Simulation summary

strontium tellurite (P2_1/c, no. 14) by PBEsol => electron effective mass 1.09 m_e